Calculations on tin-119 Mössbauer spectra of MgPt2Sn2 [C2/m] with r2SCAN meta-GGA yield an isomer shift against CaSnO3 or SnO2 (Sn) of 1.76 mm/s, a quadrupole splitting (Sn) of -0.87 mm/s, a field gradient Vzz (Sn) of 9.62 ×10²¹ V/m² and a field gradient's asymmetry (Sn) of 0.78.
Calculations on NbW7 [P4/mmm] with r2SCAN meta-GGA yield an interband ε2 (0.5 eV) of 38, an interband ε2 (0.75 eV) of 24, an interband ε2 (1 eV) of 24, an interband ε2 (1.25 eV) of 29, an interband ε2 (1.5 eV) of 29 and an interband ε2 (2 eV) of 24.
With r2SCAN meta-GGA, we obtain for La4N3O [Cmmm] an electrons per atom (filled shells, N 2p) of 4.0 and a band centre from the Fermi level (filled shells, N 2p) of -2.53 eV.
With r²SCAN+rVV10, we obtain for ClINa2 [R-3m] a distance to the next valence band of 0.00 eV.
Calculations on CsPrSiTe4 [P21/m] with r²SCAN+rVV10 yield an electrons per atom (filled shells, Te 5p) of 4.5 and a band centre from the valence band top (filled shells, Te 5p) of -1.97 eV.
Calculations on Ni2PdRb2S4 [Fmmm] with HSE06 hybrid DFT yield a calculated least direct gap of 2.43 eV and a calculated band gap with spin-orbit coupling of 2.13 eV.
Calculations on Cu12GaGe3 [P4/mmm] with r2SCAN meta-GGA yield a states at the Fermi level per eV per atom of its element (Cu 3d) of 0.10, a states at the Fermi level per eV per atom of its element (Ga 4s) of 0.083, a states at the Fermi level per eV per atom of its element (Ga 4p) of 0.38, a states at the Fermi level per eV per atom of its element (Ge 4s) of 0.081 and a states at the Fermi level per eV per atom of its element (Ge 4p) of 0.48.
Calculations on Mo2RhV5 [I4/mmm] with r2SCAN meta-GGA yield a resistivity times mean free path along worst axis of 10.8 ×10⁻¹⁶ Ω m².
Calculations on Co2Ga4Zr3 [P-6] with r2SCAN meta-GGA yield an elastic constant (C11) of 223 GPa, an elastic constant (C12) of 84.1 GPa, an elastic constant (C13) of 112 GPa, an elastic constant (C33) of 184 GPa and an elastic constant (C44) of 102 GPa.
Calculations on CoNd2O14S2Te2 [P-1] with r²SCAN+U yield a mean Bader charge (Nd) of 2.35 e, a mean Bader charge (Co) of 1.45 e, a mean Bader charge (Te) of 2.40 e, a mean Bader charge (S) of 4.09 e and a mean Bader charge (O) of -1.37 e.
With r2SCAN meta-GGA, we obtain for AgAl3F12K2 [R-3m] an electron density of states mass of 0.65 m_e, an effective density of conduction states at 300 K of 1.3e+19 per cm³, a distance to the next conduction band of 2.98 eV, a hole density of states mass of 35 m_e, an effective density of valence states at 300 K of 5.3e+21 per cm³ and a distance to the next valence band of 0.00 eV.
Calculations on AgLa2Pd4Sn3 [P-4m2] with r2SCAN meta-GGA yield a states at Fermi level with spin-orbit coupling of 0.59 per eV per atom.